Computed values

formula  space group  case  method  remark  result
Ba4HfZrPb2O12  I4/mmm  -  PBEsol  -  bulk modulus B_0 143 GPa
Ge3SnSi2N8  Pm  -  vdW-DF-C09  -  V/N 12.5 Å³ per atom
Zr2GeSiO8  I-4  Ta substituting for Zr (site 2 of 2), 1 in 4  PBEsol  -  total spin moment per cell 0.999 μ_B; max. atomic spin moment m_s 0.665 μ_B
SnGe3  P3m1  -  PBE+D3(BJ)  -  density of states within about 0.4 eV of the Fermi energy 0.109 states/eV per atom
schiavinatoite (BNbO4)  -  -  PBEsol  -  calculated lowest direct bandgap 2.793 eV
Bi3Se4  -  tellurium on the selenium site (6-fold site) in a sheet, site fraction 1/16  PBE  doubtful  density of states within about 0.4 eV of the Fermi energy 0.335 states/eV per atom
Sn2PtS4Se2  -  P substituting for Se in a sheet, 1 in 6  HSE06  -  calculated energy gap between occupied and unoccupied states 1.108 eV; total spin moment per cell 1 μ_B; max. atomic spin moment m_s 0.280 μ_B
Bi5Sb3  R3m  Sn substituting for Bi (next to 3 Sb), 20% Sn  r2SCAN  -  a-axis length 8.830 Å; cell length c 12.19 Å; average distance from the dopant site to its 3 nearest neighbors 2.975 Å; volume change per atom -1.916 %
WMoN2  P63/mmc  neutral Mo-on-W antisite, 32-atom cell  AM05  -  density of states within about 0.4 eV of the Fermi energy 0.421 states/eV per atom
MgZnSSe  P3m1  (11-20) surface, 10.1 Å film  SCAN  -  E_vac − E_VBM 6.28 eV
RuNiSi4  -  slab cut parallel to the (101) plane, ≈13-Å-thick layer, film plane {111} in the underlying cubic frame  PBEsol  -  work function φ 5.04 eV
NbWSe4  P-6m2  Mo substituting for W, 1 in 4  rVV10  -  a-axis length 3.428 Å; cell length c 13.04 Å; average distance from the dopant site to its 6 nearest neighbors 2.589 Å; volume change per atom 0.021 %